First-principles data

At the r2SCAN+rVV10 level, VBiBa₂O₆ (R3̄, rhombohedral) shows a density of 7.19 g cm⁻³, a formation energy with respect to competing phases of 157 meV per atom and a cohesive energy of 5.48 eV atom⁻¹.
At the r2SCAN+rVV10 level, Ba₄N₂Te (P2/m, monoclinic) shows a density of 5.04 g cm⁻³ and a cohesive energy of 4.02 eV atom⁻¹.